## orthorhombic Cu2GeSe3
PET-MAD-S 1.6 (machine-learned potential) results
energy of formation: -0.3 eV per atom
observed: formation enthalpy -173.9 kJ/mol, or -0.3004 eV/atom (298 K, EMF)

## WSeTe (space group P-3m1), sheet, 1 layer
PBE+D3(BJ) results
energy of formation: -0.2 eV per atom

## monoclinic WTeMo2O12 (space group Cm)
DFT-PBEsol results
energy of formation: -1.8 eV per atom

## monoclinic Mo3S4Te2 (space group Cm)
PBE+D3(BJ) results
energy of formation: -0.7 eV per atom

## monoclinic Ba2LaTaO6 (space group C2/m)
DFT (r2SCAN) results
remark: doubtful: it includes the strain energy of another functional's geometry
energy of formation: -3.4 eV per atom

## rhombohedral ordered FeTe0.75S1.25 (space group R3)
DFT (r2SCAN) results
remark: doubtful: it includes the strain energy of another functional's geometry
energy of formation: -0.2 eV per atom

## Ta2AsP (space group Imm2)
DFT-PBE results
remark: doubtful: it includes the strain energy of another functional's geometry
energy of formation: -0.7 eV per atom

## W2SeTe3 (space group Pmm2)
rev-vdW-DF2 results
energy of formation: -0.2 eV per atom

## ScAlN2 (space group Pmn21)
PET-OMAD-S (machine-learned potential) results
energy of formation: -1.6 eV per atom

## hexagonal Mn3Ga
DFT-PBE results
remark: not the ground state; doubtful: the run may have ended in a false, metastable or unconverged electronic or spin state
energy of formation: 0.0 eV per atom

## zinc-blende FeN (space group F-43m)
PET-OMat-S (machine-learned potential) results
energy of formation: -0.2 eV per atom

## Hg4Te3S (space group P-43m)
PET-OMat-S+D3(BJ) (machine-learned potential) results
energy of formation: -0.1 eV per atom